Calculated properties

| Formula | Symmetry | System | Functional | Remark | Result |
|---|---|---|---|---|---|
| CsNa5Bi2 | P3m1, No. 156 | neutral point defect Na_Bi (11-fold site), 32-atom cell | GGA-PBEsol | - | mean outward shift of the defect site's first shell of neighbours 0.165 Å; largest shift of a host atom 0.447 Å |
| SnSi2 | P2/m, No. 10 | neutral point defect Si_Sn (next to 2 Si and 2 Sn), 24-atom cell | r²SCAN | - | mean outward shift of the defect site's first shell of neighbours -0.143 Å; largest shift of a host atom 0.180 Å |
| SrTi2O5 | C2, No. 5 | neutral point defect V_O (site 5 of 8), 48-atom cell | HSE | - | mean outward shift of the defect site's first shell of neighbours 0.087 Å; largest shift of a host atom 0.443 Å |
| VCuGa2 | P4/mmm, No. 123 | neutral point defect Ga_V, 32-atom cell | r²SCAN | - | mean outward shift of the defect site's first shell of neighbours 0.018 Å; largest shift of a host atom 0.052 Å |
| Li2AgMnCl6 | P1, No. 1 | neutral point defect V_Cl (site 3 of 6), 30-atom cell | r²SCAN | - | mean outward shift of the defect site's first shell of neighbours 0.355 Å; largest shift of a host atom 0.639 Å |
| InGaAlP3 | P21, No. 4 | neutral point defect V_P (next to 1 Al, 2 Ga and 1 In), 24-atom cell | r²SCAN | - | mean outward shift of the defect site's first shell of neighbours -0.089 Å; largest shift of a host atom 0.669 Å |
| Al4AsSb3 | I-42m, No. 121 | neutral point defect V_Al (site 2 of 2), 32-atom cell | r²SCAN | - | mean outward shift of the defect site's first shell of neighbours -0.122 Å; largest shift of a host atom 0.218 Å |
| Ca2BiO4 | Fd-3m | neutral Ca vacancy, 56-atom cell | r²SCAN | - | mean outward shift of the defect site's first shell of neighbours 0.303 Å; largest shift of a host atom 0.332 Å |
| GaGeSb | P-3m1 | neutral Ge vacancy, 24-atom cell | GGA-PBEsol | - | mean outward shift of the defect site's first shell of neighbours -0.336 Å; largest shift of a host atom 0.821 Å |
| bandylite (H4CuBO4Cl) | - | neutral point defect Cl_Cu, 44-atom cell | r²SCAN | - | mean outward shift of the defect site's first shell of neighbours 0.156 Å; largest shift of a host atom 0.436 Å |
| TaIr5 | Cmmm, No. 65 | neutral point defect V_Ta, 36-atom cell | r²SCAN | - | mean outward shift of the defect site's first shell of neighbours -0.007 Å; largest shift of a host atom 0.069 Å |
| Cs2LuAgCl6 | Fm-3m | neutral Ag vacancy, 40-atom cell | r²SCAN | - | mean outward shift of the defect site's first shell of neighbours 0.049 Å; largest shift of a host atom 0.123 Å |
| Ba2GaBi5 | I4mm, No. 107 | neutral point defect V_Ga, 32-atom cell | GGA-PBEsol | - | mean outward shift of the defect site's first shell of neighbours -0.055 Å; largest shift of a host atom 0.485 Å |
| ZnTiNb2O8 | P2, No. 3 | neutral point defect V_Nb (4-fold site), 24-atom cell | r²SCAN | - | mean outward shift of the defect site's first shell of neighbours 0.107 Å; largest shift of a host atom 0.204 Å |
| Nb8Ge | Fmmm | neutral Ge-on-Nb antisite (next to 2 Ge and 12 Nb), 36-atom cell | r²SCAN | - | mean outward shift of the defect site's first shell of neighbours -0.024 Å; largest shift of a host atom 0.336 Å |
| YSc2In3N6 | P4/mmm, No. 123 | neutral point defect V_Y, 48-atom cell | r²SCAN | - | mean outward shift of the defect site's first shell of neighbours 0.082 Å; largest shift of a host atom 0.093 Å |
| AsP | P3m1, No. 156 | neutral point defect V_P, 36-atom cell | rVV10 | - | mean outward shift of the defect site's first shell of neighbours 0.027 Å; largest shift of a host atom 0.092 Å |
| Au8Cu3 | C2/m, No. 12 | neutral point defect V_Cu (next to 12 Au), 33-atom cell | r²SCAN | - | mean outward shift of the defect site's first shell of neighbours -0.013 Å; largest shift of a host atom 0.031 Å |
| Ag2CdSnS4 | Pm, No. 6 | neutral point defect V_Ag (site 1 of 2), 32-atom cell | r²SCAN | - | mean outward shift of the defect site's first shell of neighbours -0.139 Å; largest shift of a host atom 0.251 Å |
| Y2Pd4ZnSi3 | P-4m2 | neutral Si vacancy (5-fold site), 30-atom cell | r²SCAN | - | mean outward shift of the defect site's first shell of neighbours -0.341 Å; largest shift of a host atom 1.418 Å |
| Zr3N2S | P63/mmc, No. 194 | neutral point defect V_S, 48-atom cell | r²SCAN | - | mean outward shift of the defect site's first shell of neighbours 0.008 Å; largest shift of a host atom 0.033 Å |
| CaPd4In2Sn | R-3m, No. 166 | neutral point defect In_Pd (14-fold site), 32-atom cell | r²SCAN | - | mean outward shift of the defect site's first shell of neighbours 0.041 Å; largest shift of a host atom 0.178 Å |
| La2Ir3NiP4 | P-4m2 | neutral La vacancy, 40-atom cell | r²SCAN | - | mean outward shift of the defect site's first shell of neighbours -0.037 Å; largest shift of a host atom 0.336 Å |
| Sc3RhAu2 | P4/mmm, No. 123 | neutral point defect V_Rh, 24-atom cell | r²SCAN | - | mean outward shift of the defect site's first shell of neighbours -0.002 Å; largest shift of a host atom 0.050 Å |
| In8PAs6Sb | Cm, No. 8 | neutral point defect V_In (site 3 of 8), 32-atom cell | r²SCAN | - | mean outward shift of the defect site's first shell of neighbours -0.188 Å; largest shift of a host atom 0.232 Å |
| HfMn4Al | F-43m, No. 216 | neutral point defect V_Al, 24-atom cell | GGA-PBEsol | - | mean outward shift of the defect site's first shell of neighbours -0.004 Å; largest shift of a host atom 0.094 Å |
| Ca2LaTaN4 | Pmn21, No. 31 | neutral point defect V_Ta, 32-atom cell | HSE | - | mean outward shift of the defect site's first shell of neighbours 0.523 Å; largest shift of a host atom 1.137 Å |
| Si3CGe2 | Cm, No. 8 | neutral point defect V_Si (site 3 of 3), 36-atom cell | r²SCAN | doubtful: the result may have an error that comes from the set-up or the analysis | mean outward shift of the defect site's first shell of neighbours 0.338 Å |
| Ga9NAs8 | P31m, No. 157 | neutral point defect V_As (site 1 of 3), 36-atom cell | r²SCAN | - | mean outward shift of the defect site's first shell of neighbours -0.216 Å; largest shift of a host atom 0.737 Å |
| BaMg9Al3 | P-1 | neutral Al vacancy (next to 2 Al and 8 Mg), 26-atom cell | r²SCAN | - | mean outward shift of the defect site's first shell of neighbours -0.011 Å; largest shift of a host atom 0.101 Å |
| PdSi3P4 | I-42m | neutral P-on-Si antisite (site 1 of 2), 32-atom cell | r²SCAN | - | mean outward shift of the defect site's first shell of neighbours -0.015 Å; largest shift of a host atom 0.035 Å |
| Hf2N | Pnnm, No. 58 | neutral point defect V_N, 24-atom cell | r²SCAN | - | mean outward shift of the defect site's first shell of neighbours 0.038 Å; largest shift of a host atom 0.062 Å |